First-principles data

## calcium nitride chloride (P63/mmc)
HSE06 results
calculated band gap: 3.6 eV

## CHf2Sn (R3m)
PBEsol results
volume: 17 Å³ per atom